First-principles data

trigonal ordered Si0.5Ge0.5 in P-3m1, No. 164 by LDA → elastic stiffness constant C44 43.92 GPa
hexagonal WC by PBE → calculated density 15.41 g/cm³, avg. NN distance rNN 2.209 angstrom, a-axis length 2.924 angstrom, lattice parameter c 2.850 angstrom, mean distance d_avg of the 6 nearest atoms from the C site 2.209 angstrom; vs experimental value: density 15.6 g/cm³ (298 K), a = 2.9, c = 2.828 Å (WC type)
monoclinic ordered AlP0.75As0.25 in Cm, No. 8 by PBEsol (remark: without LO-TO splitting) → ω_max(Γ) 430 cm⁻¹
Nb3Mo3Co7 in R3m, +2% uniaxial strain along [0001], other dimensions held by r²SCAN → density of states N(E) averaged over approximately EF ± 0.4 eV 1.173 states/eV per atom, strain energy 7.456 meV atom⁻¹, longitudinal stress in uniaxial tension (+) or compression (−) 8.972 GPa
trigonal Ba2SrTi3O9 in P-3m1, No. 164 by MACE-MPA-0 (machine-learned potential) → bulk modulus 173 GPa
orthorhombic ordered Ga0.5Al0.5As in Pmc2_1, No. 26 by RPBE → computed Eg 1.1 eV
o-LiMnO2, +0.5% biaxial strain in the (010) plane by LAK → computed Eg 1.6 eV
cubic Cs2HgS in Fm-3m, No. 225 by r²SCAN → bulk modulus 17 GPa